Compound & Space group & Case & Functional & Remark & Result & measured \\
\hline
Hg4GeS6 & Cc & interstitial H & r²SCAN+rVV10, against HSE06's band edges & - & formation energy of interstitial H⁺ at the valence-band top -0.40 eV & - \\
orthorhombic Zn$_2$AlO$_2$(BO$_3$) & Pbam, #55 & (101) face & r²SCAN & - & surface energy 1.10 J/m² & - \\
cubic Ba$_2$HfTaO$_6$ & Fm-3m, #225 & (111) face & r²SCAN & - & work function 3.31 eV & - \\
tetragonal Be$_2$Si$_3$C$_4$ & P-42m, #111 & - & HSE & - & theoretical least direct gap 2.25 eV; density 3.03 g/cm³; energy above competing phases 239 meV/atom & - \\
tetragonal Mn$_8$Ir$_9$Au$_5$Al$_4$ & P4/mmm, #123 & - & r²SCAN & - & bulk modulus 180 GPa & - \\
cubic Zn$_4$Be$_{12}$Se$_{15}$ & I-43m, #217 & $\mathrm{V_{Zn}}^{0}$ defect & r²SCAN+rVV10 & - & change of the net moment by a vacancy 0.00 μB & - \\
cubic PtCu$_3$ & I4$_1$32, #214 & - & r²SCAN & - & shear modulus 52 GPa; Young's modulus 142 GPa & - \\
orthorhombic LiTa$_4$B$_5$ & Cmcm, #63 & - & r²SCAN & - & shear modulus 154 GPa; Young's modulus 376 GPa & - \\
monoclinic Fe$_2$Al$_2$Ge & C2/m, #12 & - & r²SCAN & - & density 5.52 g/cm³; energy above competing phases 119 meV/atom; cohesive energy 4.16 eV/atom; states at Fermi level 0.50 per eV per atom & - \\
monoclinic Sr$_3$Si$_2$As$_4$ & C2/c, #15 & - & r²SCAN+rVV10 & - & density 4.27 g/cm³; energy above competing phases -55 meV/atom; cohesive energy 4.08 eV/atom & - \\
SnTe & Pnma & - & r²SCAN & - & density 6.19 g/cm³; energy above competing phases 25 meV/atom; cohesive energy 3.00 eV/atom & SnTe (Fm-3m): cohesive energy 568 kJ/mol, or 2.94 eV per atom (heats of formation); SnTe (β, cubic, Fm-3m): density 6.445 g/cm³ \\
Ir4SnSb3 & Pmm2 & - & r²SCAN & - & energy of formation -0.25 eV per atom & - \\
cubic TiCoSi & F-43m, #216 & - & r²SCAN & - & density 5.27 g/cm³; energy above competing phases 221 meV/atom; cohesive energy 5.22 eV/atom; states at Fermi level 0.79 per eV per atom & - \\
NiAs-type NiTe & - & - & r²SCAN & the magnetic order is undecided & largest atomic moment 0.46 μB; magnetisation 0.00 T; size of the spin polarisation at Fermi level 0.00 %; lead of parallel spins over the best other order -2 meV per magnetic atom & - \\
hexagonal Zr$_3$Mo$_2$Si$_3$C & P6$_3$/mcm, #193 & (10-10) face & r²SCAN & - & surface energy 2.03 J/m² & - \\
tetragonal LuSc$_7$RuPd$_5$CuAu & P4/nmm, #129 & - & r²SCAN & - & density 7.95 g/cm³; energy above competing phases 33 meV/atom; cohesive energy 4.95 eV/atom; states at Fermi level 0.60 per eV per atom & - \\